Formula, Space group, System, Method, Remark, Result
Al2PAs, P3m1, -, PBE, -, formation energy -0.55 eV per atom
monoclinic Ba2BiN6Pb, C2/m, in the Ba2BiPbO6 lattice, PBEsol, -, calculated band gap 0.00 eV
rhombohedral As3BiMg6, R-3m, -, WC, doubtful: it includes the strain energy of another functional's geometry, formation energy -0.37 eV per atom
rhombohedral AlN5Sc4, R-3m, -, r2SCAN, -, electron effective mass 0.30 electron masses
hexagonal AlAu2Sn, P-6m2, -, PET-OMat-S (machine-learned potential), -, volume 21.3 Å³ per atom
MgZnO2, P4/mmm, -4.5% uniaxial strain along [100], PBE, -, "energy relative to the unstrained cell 16.18 meV/atom; uniaxial stress, positive in tension -12.01 GPa"
tetragonal Br2CuLi, P-4m2, "+1.5% (001) biaxial strain, out-of-plane dimension fixed", PBE+D3(BJ), -, static dielectric constant 6.0
monoclinic HfPtTe4, P2/m, -, rev-vdW-DF2, -, volume 28.3 Å³ per atom